Computed values

Task: estimate the DFT-HSE06 result for C on B's site next to C on N's site in h-BN (space group P63/mmc) (at the measured lattice, charge -1, spin 1/2, about C2v symmetry, nucleus: B with 3 N at 1.44 to 1.46 Å, 2.49 Å from the atom with the most spin, mean of 2 alike).
Answer: ¹¹B nuclear quadrupole coupling eQV_zz/h 3.38 MHz, η 0.10, Voronoi spin population of the atom 0.032 electrons, s contribution to the site's PAW-sphere spin magnetisation 0.001 electrons and N$_p$↑ − N$_p$↓ in the atom's PAW sphere 0.017 electrons